formula  space group  system  method  remark  result
hexagonal SnY₂C(112̄0) surface  P6₃/mmc, no. 194  3.6 Å film  r2SCAN meta-GGA  doubtful  work function 2.59 eV
cubic MnRbFrF₆  F4̄3m, no. 216  -  TPSSh  -  theoretical max. energy gap near EF 4.474 eV; theoretical energy gap between occupied and unoccupied states 4.474 eV; maximum spin magnetic moment on a single atom 2.774 μB